Computed values

Pca2₁ Hf0.5Zr0.5O2 with 6.25% Ti on the cation sites, (111) film, -1% biaxial strain, Hf15Zr15Ti2O64 SQS cell, homogeneous polarization switching via Pbcm with O crossing the cation planes by DFT-PBEsol (remark: not checked against measurements) => energy barrier for polarization reversal 131.3 meV per formula unit, energy of the switched state referenced to the as-built state, dopants staying on the same sites -1.0 meV per formula unit, ½ΔP on switching, c-axis component 66.5 μC/cm²
wurtzite AlN with Zr on 12.5% of the cation sites and compensating vacancies on 4.17% of the cation sites, stress-free, one quasi-random Al40Zr6N48 cell, lowest unconstrained path found for polarization reversal in 48 formula units by HSE06 on r2SCAN+rVV10 geometries (remark: not checked against measurements) => energy barrier for polarization reversal 65.1 meV per formula unit
orthorhombic Pca2_1 Hf0.5Zr0.5O2 with Gd and Si on 6.25% and 3.12% of the cation sites and compensating V_O on 1.56% of the O sites, stress-free, single Zr15Hf14Gd2SiO63 special quasirandom structure, lowest-barrier path found without constraints for polarization reversal in 32 formula units by DFT (r2SCAN) (remark: not checked against measurements) => energy barrier for polarization reversal 22.9 meV per formula unit
In-substituted wurtzite AlN (16.7% cation-site substitution), Al40In8N48 SQS (one configuration), (0001) film strained biaxially by +3%, homogeneous +P to -P or reverse switching through the layered hexagonal structure by DFT-PBEsol (remark: not checked against measurements) => energy barrier for polarization reversal 273.3 meV per formula unit, energy of the switched state referenced to the as-built state, dopants staying on the same sites 0.0 meV per formula unit, ½ΔP on switching, c-axis component 116.1 μC/cm²